First-principles data

We ran r²SCAN+U shifted to the HSE06 gap on iron antimonate (space group Cmmm, No. 65) and found that its photon energy at which the direct absorption coefficient reaches 1 μm⁻¹ is 3.60 eV, its computed optical absorption onset relative to E_g is 0.37 eV, its photon energy at which the direct absorption coefficient reaches 10 μm⁻¹ is 3.95 eV, its direct contribution to the absorption coefficient at 589 nm is 0.00 per μm and its theoretical maximum power conversion efficiency of a 0.5 μm thick solar cell from direct absorption is 1.0 %.
When BaGdAgSeS2 (space group Cmcm, No. 63) is calculated with r²SCAN+rVV10, the energy above the convex hull is 27 meV atom⁻¹, the crystal binding energy relative to isolated atoms is 4.94 eV atom⁻¹ and the theoretical density is 5.91 g/cm^3.
When VWIr6 (space group P4/mmm) is calculated with DFT-r2SCAN, the DOS at E_F with SOC is 0.51 per eV per atom and the cohesive energy including spin-orbit coupling is 6.75 eV atom⁻¹.
When Cs2RbHg3F12 (space group C2, No. 5) is calculated with DFT-HSE06, the computed E_g^dir is 1.30 eV and the computed energy gap including spin-orbit interaction is 1.20 eV.
We ran r²SCAN+U on VO (space group Pmmn) and found that its electric field gradient V_zz at V is 0.44 ×10²¹ V/m², its V quadrupolar asymmetry parameter η_Q is 0.71, its magnitude of the V quadrupole coupling constant is 0.558 MHz, its frequency of the uppermost V NQR line is 0.113 MHz, its electric field gradient V_zz at O is -0.42 ×10²¹ V/m² and its O quadrupolar asymmetry parameter η_Q is 0.74.
When LiTlMnCl6 (space group P312, No. 149) is calculated with r²SCAN+U+rVV10, the ΔH_f is -1.36 eV atom⁻¹.
When DyYN2 (space group P4/mmm, No. 123) is calculated with DFT-r2SCAN, the ΔH_f is -1.98 eV atom⁻¹.
We ran DFT-r2SCAN on Mg4NiAg3 (space group P4/mmm, No. 123) and found that its shear modulus is 32.7 GPa, its Young's modulus is 85.7 GPa, its Poisson's ratio ν is 0.31, its theoretical density is 5.88 g/cm^3, its bulk modulus of elasticity is 75.9 GPa and its universal anisotropy index A^U is 3.0.
We ran DFT-r2SCAN on SrPt5Si2 (space group Immm, No. 71) and found that its C11 is 229 GPa, its C12 is 119 GPa, its C13 is 119 GPa, its C22 is 349 GPa, its C23 is 115 GPa and its C33 is 207 GPa.
When Y3IrIn3Ge2 (space group P-62m) is calculated with DFT-r2SCAN, the free-carrier plasma frequency is 2.82 eV, the RMS Fermi velocity is 5.38 ×10⁵ m/s, the figure of merit ρ_0λ is 34.1 ×10⁻¹⁶ Ω m², the lowest Drude plasma frequency is 2.66 eV, the maximum plasma frequency is 3.11 eV and the resistivity–mean free path product along the best axis is 24.8 ×10⁻¹⁶ Ω m².
When Pd2Pt7GaSb2 (space group Cmmm, No. 65) is calculated with DFT-r2SCAN, the C_abs/V of a small sphere in water (400–700 nm) is 11 μm²/μm³ and the C_abs/V of a small sphere in water (700–1350 nm) is 3.2 μm²/μm³.
We ran DFT-r2SCAN on La12Ni6Si (space group Im-3) and found that its distance between nearest nickel atoms is 2.57 Å, its shortest La–Ni bond length is 2.76 Å and its shortest La–Si bond length is 3.61 Å.